## CH3N* → CH2N* + H* on Ru(10-15)
r²SCAN+rVV10//rev-vdW-DF2 results
remark: not checked against measurements
reaction energy (each species adsorbed separately): -0.40 eV